Q: What does r²SCAN give for Sc2W3O12 (scandium tungstate) in P2/c, #13?
A: The E(VB) − E(VB−1) is 0.00 eV.

Task: estimate the r2SCAN+rVV10 result for Cs2KAgO2 in Pnnm, #58.
Answer: E(VB) − E(VB−1) 0.00 eV